Simulation summary

CrTa2CN2 [P-6m2, #187]; PET-OMat-S (machine-learned potential); lowest optical phonon at the zone centre (negative if imaginary): 111.5 cm⁻¹